First-principles data

formula & symmetry & system & theory & remark & result \\
\hline
Ba2CoGe2O7 & P-42_1m, no. 113 & neutral cobalt-on-germanium antisite defect, 24-atom host supercell & HSE06 hybrid DFT & doubtful & computed largest gap near E_F 0.863 eV \\
Na4UO5 & I4/m & (001) surface, 9.2 Å film & HSE06 hybrid DFT & - & surface energy γ 0.5 J m-2 \\
K2AuBr4 & P4/mmm & neutral Au-on-Br antisite, 28-atom cell & HSE06 hybrid DFT & - & D(E) averaged from about 0.4 eV below to about 0.4 eV above E_F 0.149 states/eV per atom \\
Mg3CdS4 & P-43m, no. 215 & gallium incorporated on the cadmium sublattice, site fraction 1/8 & HSE06 hybrid DFT & doubtful & M_tot per cell 1 μ_B \\
CdTiAlGa & Pmm2, no. 25 & - & r2SCAN meta-GGA & - & unit cell dimension a 3.961 Å; lattice parameter b 4.105 Å; unit-cell edge length c 8.217 Å; density 6.388 g/cm³; nearest-neighbor distance averaged over all atoms 2.839 Å; average distance between Cd and its 12 nearest neighbours 2.870 Å \\
Mg2GeSiN4 & Pmn2_1, no. 31 & - & GLLB-SC & - & computed minimum direct energy gap 4.611 eV \\
H8N2ClF & F-43m, no. 216 & - & r2SCAN meta-GGA & - & effective mass of electrons 0.44 m₀ \\
KCrSeTe (11-20) & R3m, no. 160 & t_film = 3.9 Å & r2SCAN+rVV10 & - & net spin moment 0.8 μB/atom \\